When rhombohedral LaNiCuGa [R3m, no. 160] is calculated with DFT (PBEsol) (remark: without LO-TO splitting), the highest-frequency Γ mode without LO–TO splitting is 237 1/cm.
We ran EAM (force field) on rhombohedral Ag$_{2}$Cu$_{4}$Al [R3m, no. 160] (remark: without LO-TO splitting) and found that its highest-frequency Γ mode without LO–TO splitting is 265 1/cm.
When rhombohedral BaGdO$_{3}$ [R$\bar{3}$c, no. 167] is calculated with MACE-MPA-0 (machine-learned potential) (remark: without LO-TO splitting), the highest-frequency Γ mode without LO–TO splitting is 569 1/cm.
When Ru3Co2Cu [Amm2] is calculated with PET-OMat-S (machine-learned potential) (remark: without LO-TO splitting), the highest-frequency Γ mode without LO–TO splitting is 268 1/cm.
When orthorhombic Ir$_{5}$Pt [Cmmm, no. 65] is calculated with DFT (PBEsol) (remark: without LO-TO splitting), the highest-frequency Γ mode without LO–TO splitting is 199 1/cm.
We ran EAM (force field) on Pt3Pd2 [I4/mmm] (remark: without LO-TO splitting) and found that its highest-frequency Γ mode without LO–TO splitting is 186 1/cm.
We ran SevenNet-l3i5+D3(BJ) (machine-learned potential) on tetragonal Be$_{2}$SnGeP$_{4}$ [I$\bar{4}$, no. 82] (remark: without LO-TO splitting) and found that its highest-frequency Γ mode without LO–TO splitting is 595 1/cm.
We ran PET-OMAD-S (machine-learned potential) on tetragonal MgRh$_{2}$Al [P4/mmm, no. 123] (remark: without LO-TO splitting) and found that its highest-frequency Γ mode without LO–TO splitting is 357 1/cm.
When monoclinic Pb$_{3}$Zn$_{2}$S$_{2}$Te$_{3}$ [Cm, no. 8] is calculated with PET-OMat-S (machine-learned potential) (remark: without LO-TO splitting), the highest-frequency Γ mode without LO–TO splitting is 307 1/cm.
We ran SevenNet-0 (machine-learned potential) on YScAsTe [R3m] (remark: without LO-TO splitting) and found that its highest-frequency Γ mode without LO–TO splitting is 185 1/cm.
When orthorhombic SrY$_{3}$In$_{2}$ [Pmc2$_{1}$, no. 26] is calculated with PET-OMAD-S (machine-learned potential) (remark: without LO-TO splitting), the highest-frequency Γ mode without LO–TO splitting is 173 1/cm.
When tetragonal AgCu$_{2}$Al$_{4}$ [I4mm, no. 107] is calculated with PET-MAD-S 1.6 (machine-learned potential) (remark: without LO-TO splitting), the highest-frequency Γ mode without LO–TO splitting is 300 1/cm.
When orthorhombic SrPtO$_{3}$ [Cmcm, no. 63] is calculated with MACE-MPA-0 (machine-learned potential) (remark: without LO-TO splitting), the highest-frequency Γ mode without LO–TO splitting is 531 1/cm.
We ran r2SCAN meta-GGA on tetragonal Pd$_{4}$Ni$_{5}$ [I4/mmm, no. 139] (remark: without LO-TO splitting) and found that its highest-frequency Γ mode without LO–TO splitting is 255 1/cm.
When BaCuSi [P213] is calculated with PET-MAD-S 1.6 (machine-learned potential) (remark: without LO-TO splitting), the highest-frequency Γ mode without LO–TO splitting is 294 1/cm.
When monoclinic ZrSnSe$_{4}$ [P2$_{1}$/m, no. 11] is calculated with rVV10 (remark: without LO-TO splitting), the highest-frequency Γ mode without LO–TO splitting is 234 1/cm.
We ran PET-MAD-S 1.6 (machine-learned potential) on NbGe2 [P6422] (remark: without LO-TO splitting) and found that its highest-frequency Γ mode without LO–TO splitting is 253 1/cm.
When monoclinic Sr$_{3}$Pt$_{4}$Ge$_{2}$ [C2/m, no. 12] is calculated with PET-MAD-S 1.6 (machine-learned potential) (remark: without LO-TO splitting), the highest-frequency Γ mode without LO–TO splitting is 241 1/cm.
We ran SevenNet-0 (machine-learned potential) on TiTaMoCo [F-43m] (remark: without LO-TO splitting) and found that its highest-frequency Γ mode without LO–TO splitting is 180 1/cm.
We ran PET-OMAD-S (machine-learned potential) on orthorhombic Ba$_{3}$Au [Cmcm, no. 63] (remark: doubtful: it relaxed to a cell whose proportions differ from the given one's by over 8%; without LO-TO splitting) and found that its highest-frequency Γ mode without LO–TO splitting is 85 1/cm.
We ran DFT (PBEsol) on cubic Ni$_{6}$In$_{2}$N [Fm$\bar{3}$m, no. 225] (remark: without LO-TO splitting) and found that its highest-frequency Γ mode without LO–TO splitting is 566 1/cm.
When rhombohedral PtCu$_{6}$ [R$\bar{3}$, no. 148] is calculated with MEAM (force field) (remark: without LO-TO splitting), the highest-frequency Γ mode without LO–TO splitting is 206 1/cm.
We ran DFT (PBEsol) on rhombohedral MgLaPd$_{2}$ [R$\bar{3}$m, no. 166] (remark: without LO-TO splitting) and found that its highest-frequency Γ mode without LO–TO splitting is 288 1/cm.
We ran DFT (PBEsol) on monoclinic Ta$_{2}$RuPt [C2/m, no. 12] (remark: without LO-TO splitting) and found that its highest-frequency Γ mode without LO–TO splitting is 208 1/cm.
When YPtAg [Cmcm] is calculated with DFT (PBEsol) (remark: without LO-TO splitting), the highest-frequency Γ mode without LO–TO splitting is 183 1/cm.
When rhombohedral Co$_{2}$Cu$_{2}$Al [R$\bar{3}$m, no. 166] is calculated with MACE-MPA-0 (machine-learned potential) (remark: without LO-TO splitting), the highest-frequency Γ mode without LO–TO splitting is 291 1/cm.
We ran PET-MAD-S 1.6 (machine-learned potential) on trigonal WMoAl$_{2}$N$_{4}$ [P3m1, no. 156] (remark: without LO-TO splitting) and found that its highest-frequency Γ mode without LO–TO splitting is 835 1/cm.
We ran DFT-LDA on orthorhombic LaAt$_{3}$ [Cmcm, no. 63] (remark: without LO-TO splitting) and found that its highest-frequency Γ mode without LO–TO splitting is 139 1/cm.
We ran rVV10 on monoclinic AlPS$_{4}$ [C2/m, no. 12] (remark: without LO-TO splitting) and found that its highest-frequency Γ mode without LO–TO splitting is 569 1/cm.
We ran DFT (PBEsol) on Y3PtZn2 [P-3m1] (remark: without LO-TO splitting) and found that its highest-frequency Γ mode without LO–TO splitting is 180 1/cm.
We ran DFT (PBEsol) on rhombohedral Ti$_{2}$Pd$_{2}$Sn [R$\bar{3}$m, no. 166] (remark: without LO-TO splitting) and found that its highest-frequency Γ mode without LO–TO splitting is 224 1/cm.
When cubic Pd$_{6}$Ag$_{2}$B [Fm$\bar{3}$m, no. 225] is calculated with PET-OMat-S (machine-learned potential) (remark: without LO-TO splitting), the highest-frequency Γ mode without LO–TO splitting is 524 1/cm.